- InCuGa2O4 (space group P-6m2), neutral O vacancy (next to 3 Ga and 1 In), 32-atom cell: PBEsol average outward relaxation of the first-neighbor shell around the defect -0.106 angstrom, largest atomic shift in the host crystal 0.520 angstrom
- GeSi4C4Sn (space group P3m1), neutral C vacancy (site 1 of 4), 30-atom cell: r²SCAN average outward relaxation of the first-neighbor shell around the defect -0.259 angstrom, largest atomic shift in the host crystal 1.410 angstrom
- Nb<sub>2</sub>CAs MAX phase, neutral missing niobium atom (V<sub>Nb</sub>), 32-atom cell: r²SCAN average outward relaxation of the first-neighbor shell around the defect -0.011 angstrom, largest atomic shift in the host crystal 0.093 angstrom
- Nb4AsP3 (space group Cm), neutral Nb vacancy (site 2 of 4), 24-atom cell: PBE average outward relaxation of the first-neighbor shell around the defect -0.017 angstrom, largest atomic shift in the host crystal 0.110 angstrom
- Ti<sub>3</sub>WSi<sub>8</sub> (space group C2), neutral missing titanium atom (V<sub>Ti</sub>) (site 2 of 2), 36-atom cell: r²SCAN average outward relaxation of the first-neighbor shell around the defect -0.099 angstrom, largest atomic shift in the host crystal 0.177 angstrom
- Li2Sr2Mg2O5 (space group P-3m1), neutral O vacancy (next to 6 Sr), 33-atom cell: PBE average outward relaxation of the first-neighbor shell around the defect 0.041 angstrom, largest atomic shift in the host crystal 0.042 angstrom
- α-cristobalite-like CO<sub>2</sub>, neutral missing oxygen atom (V<sub>O</sub>), 24-atom cell: PBE average outward relaxation of the first-neighbor shell around the defect -0.104 angstrom, largest atomic shift in the host crystal 0.214 angstrom
- TeSO6 (space group R-3), neutral S vacancy, 32-atom cell: PBEsol average outward relaxation of the first-neighbor shell around the defect 0.034 angstrom, largest atomic shift in the host crystal 0.134 angstrom
- ZrTa<sub>4</sub>C<sub>5</sub> (space group C2/m), neutral missing carbon atom (V<sub>C</sub>) (next to 6 Ta), 30-atom cell: PBE average outward relaxation of the first-neighbor shell around the defect 0.093 angstrom, largest atomic shift in the host crystal 0.101 angstrom
- m-ZrO<sub>2</sub>, neutral missing oxygen atom (V<sub>O</sub>) (3-fold site), 24-atom cell: PBE average outward relaxation of the first-neighbor shell around the defect -0.001 angstrom, largest atomic shift in the host crystal 0.089 angstrom
- Ni3AgCu2Sn2 (space group Cmmm), neutral Sn vacancy (site 1 of 2), 32-atom cell: PBE average outward relaxation of the first-neighbor shell around the defect -0.096 angstrom, largest atomic shift in the host crystal 0.386 angstrom
- Ti<sub>3</sub>CN<sub>2</sub> (space group P-3m1), neutral missing titanium atom (V<sub>Ti</sub>) (next to 6 N), 24-atom cell: PBEsol average outward relaxation of the first-neighbor shell around the defect 0.073 angstrom, largest atomic shift in the host crystal 0.073 angstrom
- In<sub>2</sub>PSb (space group P3m1), neutral phosphorus-on-antimony antisite defect (P<sub>Sb</sub>), 36-atom cell: PBEsol average outward relaxation of the first-neighbor shell around the defect -0.196 angstrom, largest atomic shift in the host crystal 0.205 angstrom
- cristobalite-like BPO<sub>4</sub>, neutral boron-on-phosphorus antisite defect (B<sub>P</sub>), 30-atom cell: r²SCAN average outward relaxation of the first-neighbor shell around the defect -0.095 angstrom, largest atomic shift in the host crystal 0.208 angstrom
- Al2AsSb (space group R3m), neutral As vacancy, 28-atom cell: PBE average outward relaxation of the first-neighbor shell around the defect -0.160 angstrom, largest atomic shift in the host crystal 0.965 angstrom
- Ge<sub>5</sub>SiN<sub>8</sub> (space group I-4), neutral missing germanium atom (V<sub>Ge</sub>) (site 2 of 2), 28-atom cell: PBE average outward relaxation of the first-neighbor shell around the defect 0.034 angstrom, largest atomic shift in the host crystal 0.141 angstrom